Calculations on Nb2Co2GaBi (I-42d, no. 122) with HSE06 hybrid DFT yield a calculated smallest direct gap of 1.31 eV, a calculated band gap including spin-orbit coupling of 1.25 eV and a calculated smallest direct gap including spin–orbit coupling (SOC) of 1.25 eV. With r2SCAN meta-GGA, we obtain for Nd(S2O7)(HSO4) (P21/c) a minimum hydrogen–oxygen bond distance d_min of 1.00 Å, a minimum sulfur–oxygen bond distance d_min of 1.44 Å and a minimum neodymium–oxygen bond distance d_min of 2.38 Å.